DFT results

| compound | symmetry | method | result |
|---|---|---|---|
| Bi2 Ca1 O8 Ta1 | Cmmm | r2SCAN | free-carrier plasma energy without interband screening 2.55 eV; smallest principal Drude plasma energy ħω_p 1.11 eV; lowest plasmon frequency 1.40 eV; interband absorption edge 0.68 eV; width Δ(ħω) of the transparency band above the plasmon 0.65 eV; opaque-surface solar absorptance α_sol 76 % |
| Au3 Ba1 In3 | Pmmn | r2SCAN | free-carrier plasma energy without interband screening 4.40 eV; smallest principal Drude plasma energy ħω_p 3.89 eV; lowest plasmon frequency 10.66 eV; quasi-static Q_LSPR (−ε1/ε2) at 633 nm 0.64; opaque-surface solar absorptance α_sol 32 %; daylight transmittance of a 10 nm film 28 % |
| Pd1 Si1 V6 | Pm-3 | r2SCAN | free-carrier plasma energy without interband screening 3.09 eV; lowest plasmon frequency 17.74 eV; quasi-static Q_LSPR (−ε1/ε2) at 633 nm 0.43; opaque-surface solar absorptance α_sol 33 %; daylight transmittance of a 10 nm film 16 %; interband ε2 averaged over 800–2500 nm 64 |
| Al1 Bi2 Pd8 | C2/m | r2SCAN | free-carrier plasma energy without interband screening 4.22 eV; smallest principal Drude plasma energy ħω_p 4.00 eV; quasi-static Q_LSPR (−ε1/ε2) at 633 nm 0.40; opaque-surface solar absorptance α_sol 36 %; daylight transmittance of a 10 nm film 25 %; width of the hyperbolic frequency range 0.00 eV |
| C1 Ni6 W6 | Fd-3m | r2SCAN | free-carrier plasma energy without interband screening 2.33 eV; quasi-static Q_LSPR (−ε1/ε2) at 633 nm 0.17; opaque-surface solar absorptance α_sol 34 %; daylight transmittance of a 10 nm film 17 %; interband ε2 averaged over 800–2500 nm 70 |
| Ba1 Ge2 Mg2 Zn2 | R-3m | r2SCAN | free-carrier plasma energy without interband screening 3.62 eV; smallest principal Drude plasma energy ħω_p 2.68 eV; lowest plasmon frequency 11.55 eV; interband absorption edge 0.43 eV; opaque-surface solar absorptance α_sol 48 %; daylight transmittance of a 10 nm film 20 % |
| Ca1 Zn2 | P6_3/mmc | r2SCAN | free-carrier plasma energy without interband screening 4.66 eV; smallest principal Drude plasma energy ħω_p 4.57 eV; lowest plasmon frequency 11.45 eV; quasi-static Q_LSPR (−ε1/ε2) at 633 nm 0.78; opaque-surface solar absorptance α_sol 30 %; daylight transmittance of a 10 nm film 24 % |
| Hf2 Hg1 | I4/mmm | r2SCAN | free-carrier plasma energy without interband screening 4.02 eV; smallest principal Drude plasma energy ħω_p 3.09 eV; lowest plasmon frequency 13.66 eV; opaque-surface solar absorptance α_sol 49 %; daylight transmittance of a 10 nm film 22 %; width of the hyperbolic frequency range 0.00 eV |
| HfNi7As2 | I4/mmm | r2SCAN | free-carrier plasma energy without interband screening 3.38 eV; smallest principal Drude plasma energy ħω_p 2.94 eV; lowest plasmon frequency 17.58 eV; quasi-static Q_LSPR (−ε1/ε2) at 633 nm 0.20; opaque-surface solar absorptance α_sol 41 %; daylight transmittance of a 10 nm film 20 % |
| Cu2 Pd9 Zr1 | P4/mmm | r2SCAN | free-carrier plasma energy without interband screening 3.73 eV; smallest principal Drude plasma energy ħω_p 3.58 eV; lowest plasmon frequency 8.50 eV; quasi-static Q_LSPR (−ε1/ε2) at 633 nm 0.26; opaque-surface solar absorptance α_sol 35 %; daylight transmittance of a 10 nm film 20 % |
| Ag1 As2 Cu1 Sr1 | P4/nmm | r2SCAN | free-carrier plasma energy without interband screening 4.50 eV; smallest principal Drude plasma energy ħω_p 1.50 eV; lowest plasmon frequency 1.93 eV; width Δ(ħω) of the transparency band above the plasmon 0.00 eV; opaque-surface solar absorptance α_sol 48 %; daylight transmittance of a 10 nm film 42 % |
| B6 Ir11 Mg6 | Pmmm | r2SCAN | free-carrier plasma energy without interband screening 3.46 eV; smallest principal Drude plasma energy ħω_p 2.53 eV; lowest plasmon frequency 23.40 eV; opaque-surface solar absorptance α_sol 50 %; daylight transmittance of a 10 nm film 28 %; width of the hyperbolic frequency range 0.00 eV |